Computed values

Pt2ZrO4(1 1 2) slab (I4_1/a, tetragonal) | r2SCAN | surface energy σ 1.11 J m⁻²
D03 TaW3(1 1 0) slab | r2SCAN | surface energy σ 3.38 J m⁻²
BaPTe3(1 1 0) slab (P2_1/c, monoclinic) | r2SCAN | surface energy σ 0.21 J m⁻²
tetragonal TlS (I4/mcm), (110) surface | r²SCAN+rVV10 | surface energy σ 0.31 J m⁻²